Formula  Symmetry  System  Functional  Defect formation energy [eV]
tetragonal Sr$_2$MgIr$_3$Sb$_4$  P$\bar{4}$m2, #115  Va$_{\mathrm{Sr}}^{×}$ defect, 30-atom supercell, elemental reference states  GGA-PBEsol  3.73